DFT results

Zr3Ti2Si3 (P63/mcm), wavelength: 633, thickness: 10 | r²SCAN | least plasma energy over polarisations: 2.09 eV | ratio of the second-greatest to the greatest of the three principal plasma energies: 1 | reflectance at 633 nm: 55 % | plasmonic quality −ε1/ε2 at 633 nm: 0.00 | lightness L*: 78 | redness a*: -2